{"formula": "LuCoC2", "sg": "Amm2", "case": "+2.25% shear strain between [001] and [010]", "xc": "DFT-LDA", "remark": "doubtful", "average Fermi velocity [10⁵ m/s]": 2.516}
{"formula": "Zn3Hg2S2Te3", "sg": "No. 160", "case": "-1% biaxial strain in the (10-10) plane", "xc": "HSE06 hybrid DFT", "V/N [A^3/atom]": 27.3}
{"formula": "B4PAsSb2", "sg": "No. 38", "case": "+1.5% biaxial strain in the (010) plane", "xc": "HSE06 hybrid DFT", "theoretical band gap Eg [eV]": 1.24}
{"formula": "NaAgPtH6", "sg": "P312", "xc": "DFT (PBEsol)", "remark": "without LO-TO splitting", "highest Γ-point phonon frequency [1/cm]": 2020}
{"formula": "Zn2Cu4Si2Se5S3", "sg": "No. 1", "xc": "DFT (PBEsol)", "ΔHf [eV/atom]": -0.46}
{"formula": "ZrNbCSn", "sg": "No. 164", "xc": "r²SCAN+D3(BJ)-ATM", "density of states within about 0.2 eV of the Fermi energy [states/eV per atom]": 0.376}
{"formula": "Sc4S", "sg": "No. 166", "xc": "MACE-MPA-0 (machine-learned potential)", "incompressibility [GPa]": 58}
{"formula": "InKRbF5", "sg": "No. 47", "xc": "AM05", "remark": "doubtful: it includes the strain energy of another functional's geometry", "ΔHf [eV/atom]": -2.60}
{"formula": "RuCu2Al2", "sg": "P3m1", "xc": "TASK", "density of states within about 0.2 eV of the Fermi energy [states/eV per atom]": 0.408}
{"formula": "HgSr2F6", "sg": "No. 71", "xc": "r2SCAN meta-GGA", "ΔHf [eV/atom]": -3.36}
{"formula": "Ti2LaKO6", "sg": "No. 12", "case": "-1% uniaxial strain along [010]", "xc": "HSE06 hybrid DFT", "theoretical band gap Eg [eV]": 5.13}
{"formula": "SrGa3", "sg": "R-3m", "xc": "vdW-DF-cx", "ΔHf [eV/atom]": -0.42}
{"formula": "CsRb3TeSe", "sg": "I212121", "xc": "DFT (PBEsol)", "isotropic aggregate VP [km s⁻¹]": 2.456, "transverse acoustic velocity vT in polycrystalline form [km s⁻¹]": 1.272, "θD from the mean sound velocity [K]": 117.1}
{"formula": "Au2GeS3", "sg": "Cc", "xc": "evGW0@r²SCAN", "theoretical band gap Eg [eV]": 0.93}
{"formula": "Se2Cl", "sg": "C2/m", "xc": "r²SCAN+D4", "theoretical Eg^dir [eV]": 1.279}
{"formula": "SnSiGe2", "sg": "No. 42", "xc": "PET-OMat-S (machine-learned potential)", "V/N [A^3/atom]": 27.3}
{"formula": "Ga2InN2As", "sg": "No. 156", "xc": "r2SCAN meta-GGA", "ΔHf [eV/atom]": -0.19}
{"formula": "MgRbN3O6", "sg": "No. 146", "xc": "MACE-MPA-0 (machine-learned potential)", "V/N [A^3/atom]": 14.3}
{"formula": "GaAgCa2Te4", "sg": "No. 121", "xc": "DFT (PBEsol)", "harmonic mean of the directional hole effective masses [m_e]": 1.589}
{"formula": "AlGa2B2Sb5", "sg": "No. 8", "xc": "r2SCAN meta-GGA", "harmonic mean of the directional hole effective masses [m_e]": 0.134}
{"formula": "BiSb3Te4Br4", "sg": "No. 8", "xc": "r²SCAN+D4", "harmonic mean of the directional hole effective masses [m_e]": 0.802}
{"formula": "MnPbF6", "sg": "No. 148", "xc": "HSEsol", "V/N [A^3/atom]": 15.9}
{"formula": "AlZnCuIr", "sg": "No. 119", "xc": "optPBE-vdW", "density of states within about 0.2 eV of the Fermi energy [states/eV per atom]": 0.344, "average Fermi velocity [10⁵ m/s]": 7.145}
{"formula": "CdHg3Zn2Te6", "sg": "P3m1", "xc": "HSE06 hybrid DFT", "theoretical band gap Eg [eV]": 0.69}
{"formula": "magnesium metavanadate", "sg": "No. 12", "case": "at 16 GPa", "xc": "DD-r²SCANH", "theoretical Eg^dir [eV]": 4.207}
{"formula": "Ag2SrS2", "sg": "No. 139", "xc": "DFT (PBEsol)", "remark": "doubtful", "harmonic mean of the directional hole effective masses [m_e]": 0.573}
{"formula": "Cd4SSe2Te", "sg": "P-4m2", "xc": "Stillinger-Weber (force field)", "incompressibility [GPa]": 51}
{"formula": "TiZrBe4", "sg": "No. 71", "case": "+1% biaxial strain in the (001) plane", "xc": "DFT (PBEsol)", "lowest optical phonon frequency at Γ (imaginary shown as negative) [1/cm]": 81.35}
{"formula": "Ca2BaS3", "sg": "No. 71", "xc": "DFT (PBEsol)", "remark": "without LO-TO splitting", "highest Γ-point phonon frequency [1/cm]": 309}
{"formula": "Na4BaBi2", "sg": "R-3m", "xc": "r2SCAN meta-GGA", "lowest optical phonon frequency at Γ (imaginary shown as negative) [1/cm]": 43.91}
{"formula": "MgAuLaSb2", "sg": "No. 156", "xc": "HSE06 hybrid DFT", "remark": "doubtful: the gap is so narrow that the bands may be inverted", "me* [m_e]": 0.47}
{"formula": "Pd4Zr3As4", "sg": "No. 121", "xc": "PET-OMAD-S (machine-learned potential)", "C44 [GPa]": 45.44, "Poisson's ratio (Voigt–Reuss–Hill average)": 0.355, "isotropic aggregate VP [km s⁻¹]": 4.541, "transverse acoustic velocity vT in polycrystalline form [km s⁻¹]": 2.154, "θD from the mean sound velocity [K]": 267.0}